Computed values

* Zn₃AuNi₂Zr₃ (P6̄2m, hexagonal): r2SCAN meta-GGA theoretical E_gap 0.0 eV